* ZnSiN2 (zinc silicon nitride) (R3m), (11-20) surface plane, 6.1-Å-thick slab: PBE electron affinity 4.16 eV
* ordered In0.25Ga0.25Al0.5N (P-42m): HSE06@PBE computed widest gap near the Fermi level 2.922 eV, computed gap between filled and empty levels 2.922 eV
* ordered Si0.5Ge0.25Sn0.25 (11-20) (R3m), 8.2 Å slab, dangling bonds saturated with H: PBEsol ionization potential 4.59 eV
* W2Mo2S5Se3 (Cm): r2SCAN+D3(BJ) lattice constant a 12.76 Å, lattice constant b 3.222 Å, lattice constant c 11.14 Å, density 6.999 g/cm³, mean distance to the nearest neighbour 2.429 Å, β of the conventional cell 97.63 °
* FePtGa2 (110) (P4/mmm), 10.5-Å-thick slab: PBEsol (remark: doubtful) surface energy 1.42 J/m²
* scheelite strontium tungstate: r²SCAN volume 14.8 Å³ per atom
* Ca2AsH (P4/mmm), V_{H}^{×} center, periodic cell with 32 atoms: r2SCAN+D4 net spin moment of the cell 1.021 μB, largest spin moment on one atom 0.031 μB
* Sn3S2Se4 (R3), 2D slab, 1 monolayer: PBE+D3(BJ) mean distance to the nearest neighbour 2.653 Å, height between the outermost atoms 3.232 Å, lattice constant a 6.530 Å